At the HSE level, a (110)-oriented surface of MgY2Au intermetallic [No. 123] (d_slab = 12.9 Å) shows a work function of 3.6 eV.

At the r²SCAN level, the (110) surface of Sc6S5 [C2/m] (10.3 Å film) shows a work function of 2.9 eV.

According to r²SCAN, the (10-11) surface of AlB2-type YB2 [P6/mmm] (15.9 Å film) has a work function of 3.2 eV.

According to GGA-PBEsol, a (100)-oriented surface of ZrNiGe (zirconium nickel germanide) [No. 62] (d_slab = 9.8 Å) has a work function of 4.5 eV.

According to r²SCAN+D3(BJ)-ATM, a (010)-oriented surface of NbV2C (niobium vanadium carbide) [No. 63] (d_slab = 8.8 Å) has a work function of 3.9 eV.

At the optB88-vdW level, a (11-20)-oriented surface of Sr2PtAl intermetallic [No. 160] (d_slab = 8.7 Å) shows a work function of 3.1 eV.

According to r²SCAN, a (010)-oriented surface of Ag3BiTe4 (silver bismuth telluride) [No. 31] (d_slab = 15.5 Å) has a work function of 5.0 eV.

At the GGA-PBEsol level, a (101)-oriented surface of Hf5MoRu4 intermetallic [No. 123] (d_slab = 6.3 Å) shows a work function of 3.8 eV.

According to r²SCAN+rVV10, a (11-20)-oriented surface of Sr2NiCu3Si2 (strontium nickel copper silicide) [No. 156] (d_slab = 6.1 Å) has a work function of 3.5 eV.

At the HSE level, a neutral Tl vacancy in a sheet of RuTlOCl4 (28-atom cell) shows a work function of 7.2 eV.

According to r²SCAN, a (110)-oriented surface of WMo2Cr intermetallic [No. 123] (d_slab = 6.5 Å) has a work function of 4.8 eV.

According to HSE, a (100)-oriented surface of Co3Pt4Ni intermetallic [No. 139] (d_slab = 9.4 Å) has a work function of 4.7 eV.